DFT results

Mo (Im-3m), free-standing 1.95 nm diameter [100] nanowire, 60 atoms per repeat, 300 K, current along the wire, by projection on atomic spheres
functional: r2SCAN
proportion of the total ballistic conductance G_bal on atoms with reduced coordination: 59.0 %

tantalum arsenide (I4_1md, No. 109), freestanding 4.1-nm-thick (001)-oriented thin film, 28 atomic layers thick, inequivalent surfaces, Ta termination on top, 300 K, current along the high-conductivity in-plane <100> axis, atomic-sphere projection
functional: r2SCAN
remark: the relaxation wasn't fully converged; magnetic here, unlike the bulk, perhaps spuriously; its moments are unsure
G_layer/G_total (ballistic, layer 7 from the top, Ta): 3.8 %
G_layer/G_total (ballistic, layer 8 from the top, As): 0.5 %
G_layer/G_total (ballistic, layer 9 from the top, Ta): 2.7 %
G_layer/G_total (ballistic, layer 10 from the top, As): 0.5 %
G_layer/G_total (ballistic, layer 11 from the top, Ta): 2.9 %
G_layer/G_total (ballistic, layer 12 from the top, As): 0.4 %

zirconium trialuminide (I4/mmm, No. 139), freestanding 1.22-nm-thick (101)-oriented thin film, D0₂₃, 25 atomic layers, symmetric Al termination, cleaved 0.49 Å above the next Al plane, 300 K, transport along [010], atomic-sphere projection
functional: r2SCAN
G_layer/G_total (ballistic, layer 7 from the top, Al): 1.1 %
G_layer/G_total (ballistic, layer 8 from the top, Al): 1.5 %
G_layer/G_total (ballistic, layer 9 from the top, Al): 1.1 %
G_layer/G_total (ballistic, layer 10 from the top, Al): 1.1 %
G_layer/G_total (ballistic, layer 11 from the top, Al): 1.0 %
G_layer/G_total (ballistic, layer 12 from the top, Zr): 9.7 %

cobalt aluminide (Pm-3m, No. 221), isolated [111] nanowire with a diameter of 1.47 nm, made, 74 atoms/cell, cell formula Al37Co37, 300 K, I ∥ wire axis, site-projected within atomic spheres
functional: PBEsol
remark: functionals differ widely on its moments; the k-mesh may miscount a channel
proportion of the total ballistic conductance G_bal on atoms with reduced coordination: 65.0 %